BaMg2AuZn in I4mm was studied in PET-MAD-S 1.6 (machine-learned potential) (remark: without LO-TO splitting), where its ω_max(Γ) equals 227 cm^-1. CaO4Br2 in Ccce (on the lattice of SrO4Br2) was studied in r2SCAN+D3(BJ) (remark: without LO-TO splitting), where its ω_max(Γ) equals 730 cm^-1.